compound & space group & method & shortest Ag–S distance [Å] & shortest Ac–S distance [Å] & shortest Tl–S distance [Å] \\
\hline
TlAc2AgS4 & Cmcm & r2SCAN+rVV10 & 2.56 & 2.95 & 3.23 \\